Q: What does r²SCAN give for TlInS2-III?
A: The electron band mass is 0.32 m0.

Task: estimate the HSE06 result for Li4Mg3In4Cl14 (space group Cmmm).
Answer: calculated energy gap 4.2 eV